Calculated properties

Task: estimate the r2SCAN result for calcium indium germanide (Ca3In2Ge3) (Cmcm).
Answer: formation energy per atom -0.5 eV/atom

Q: What does r2SCAN+rVV10 give for MgAgBi intermetallic (F-43m)?
A: The formation energy per atom is -0.1 eV/atom.

Q: What does r2SCAN give for Hf6Co23 (Fm-3m)?
A: The formation energy per atom is -0.2 eV/atom.

Q: What does r2SCAN+rVV10 give for AgHg2PaBr6 (P-3m1)?
A: The formation energy per atom is -1.0 eV/atom.

Task: estimate the r2SCAN+rVV10 result for Cs8At3Cl4 (C2/m).
Answer: formation energy per atom -1.8 eV/atom

Q: What does r2SCAN+rVV10 give for potassium neodymium holmium telluride (K2NdHoTe4) (P2/m)?
A: The formation energy per atom is -1.7 eV/atom.

Q: What does r2SCAN+rVV10 give for Ba2La4Sb3N2 (I4/mmm)?
A: The formation energy per atom is -1.4 eV/atom.

Q: What does r2SCAN give for Li4Dy3TmS8 (R-3m)?
A: The formation energy per atom is -2.1 eV/atom.